First-principles data

hexagonal lanthanum oxide, complex formed by zirconium on the lanthanum site and an oxygen vacancy, charge +2, spin 1/2, on the O site with 4 La at a mean 2.39 Å, about C3v symmetry, nucleus: La with 7 O at 2.35 to 2.79 Å, 3.72 Å from the atom with the most spin by r2SCAN on HSE06 geometries (remark: hardly checked against measurements for such a metal; the orbital term is left out, and may be large; the isotropic part lacks core polarization) → isotropic hyperfine constant a_iso of ¹³⁹La 32.7 MHz, anisotropic ¹³⁹La hyperfine coupling constant b (A∥ = a + 2b) 3.55 MHz